DFT results

ordered Cd0.6Hg0.4S0.8Te0.2 (R3m) was studied in PET-OMat-S+D3(BJ) (machine-learned potential), where its lowest optical phonon at the zone centre (negative if imaginary) equals 15.40 cm⁻¹.
Within DFT-r2SCAN, K3P (P63/mmc) is found to have a lowest optical phonon at the zone centre (negative if imaginary) of 61.74 cm⁻¹.
Within DFT-PBEsol, CaTiGa (P4/nmm) is found to have a lowest optical phonon at the zone centre (negative if imaginary) of 108.6 cm⁻¹, a resistivity from phonons at 300 K (in the basal plane) of 56.65 μΩ cm, a resistivity from phonons at 300 K (along c) of 226.0 μΩ cm, an electron-phonon coupling constant λ of 0.466 and an electrons' mean free path at 300 K of 2.868 nm.
L12 TaCo3 (Pm-3m) (-0.75% biaxial strain in the (001) plane) was studied in DFT-r2SCAN, where its lowest optical phonon at the zone centre (negative if imaginary) equals 176.2 cm⁻¹.